Formula; Space group; Case; Theory; Result; experiment
ZrTiH4; C2/m; Bi substituting for Zr, 1 in 4; DFT (PBEsol); "lattice parameter a 5.536 angstrom; unit-cell edge length b 3.196 angstrom; lattice parameter c 5.997 angstrom; mean dopant–neighbour distance over the 8 closest atoms 2.580 angstrom; atomic volume change ΔΩ/Ω0 5.178 %"; -
calcium monosilicide (CaSi); -; film with its surfaces parallel to the (100) planes, ~11 Å thick; DFT (PBEsol); "lattice parameter a 3.864 angstrom; unit-cell edge length b 10.66 angstrom; mean NN distance 2.724 angstrom; height difference Δz between the highest and lowest atoms 9.002 angstrom"; -
thiospinel FeNi2S4; -; -; DFT (PBEsol); "lattice parameter a 9.245 angstrom; density 5.068 g/cm³; mean NN distance 2.135 angstrom; mean bond length at the Fe site for 4-fold coordination 2.084 angstrom"; a = 9.464 Å (cubic), density = 4.725 g/cm³ (violarite, spinel type, 298 K, X-ray diffraction)
SnZnSeTe; R3m; -; DFT (PBEsol); "lattice parameter a 4.067 angstrom; lattice parameter c 20.67 angstrom; density 6.571 g/cm³; mean NN distance 2.782 angstrom; minimum atomic pair distance r_min 2.572 angstrom"; -
trigonal InAlN2; P3m1; -; DFT-LDA; "lattice parameter a 3.283 angstrom; lattice parameter c 5.412 angstrom"; -
tetragonal RhCuAl6; P4/mmm; -; DFT (PBEsol); "lattice parameter a 2.794 angstrom; lattice parameter c 15.32 angstrom"; -
tetragonal FeCo3; P4/mmm; -; DFT (PBEsol); "lattice parameter a 2.459 angstrom; lattice parameter c 7.024 angstrom"; -
Cu4Al3; R-3m; -; DFT (PBEsol); "lattice parameter a 2.676 angstrom; lattice parameter c 44.81 angstrom; density 6.007 g/cm³; mean NN distance 2.550 angstrom; minimum atomic pair distance r_min 2.499 angstrom"; Cu4Al3 (ζ): density = 5.6 g/cm³
NiPt; -; (110) film, about 12 Å thick ({100} on the underlying cubic axes); DFT (PBE); "lattice parameter a 3.633 angstrom; unit-cell edge length b 3.840 angstrom; mean NN distance 2.609 angstrom; height difference Δz between the highest and lowest atoms 9.556 angstrom"; -
orthorhombic PdSeS; Pca21; -; DFT (PBEsol); "lattice parameter a 5.629 angstrom; unit-cell edge length b 7.350 angstrom; lattice parameter c 5.718 angstrom; density 6.105 g/cm³; mean NN distance 2.278 angstrom; minimum atomic pair distance r_min 2.251 angstrom"; -
Ga3AlPAs3; R3m; -; DFT (PBEsol); "lattice parameter a 3.967 angstrom; lattice parameter c 38.88 angstrom"; -
hexagonal LiZn3; P63/mmc; substitutional copper on the lithium site, site fraction 1/6; r2SCAN meta-GGA; "lattice parameter a 5.418 angstrom; lattice parameter c 4.298 angstrom; mean dopant–neighbour distance over the 12 closest atoms 2.675 angstrom; atomic volume change ΔΩ/Ω0 -0.968 %"; -